Calculated properties

formula	symmetry	system	method	result
SnGeSi2O8	P2/m	-	MACE-MPA-0+D3(BJ) (machine-learned potential)	volume 9 Å³/atom
Zn2Hg3SeTe4	R3m	-0.5% biaxial strain parallel to (0001)	Stillinger-Weber (force field)	energy relative to the unstrained cell 0.358 meV/atom; mean in-plane stress, positive in tension -0.380 GPa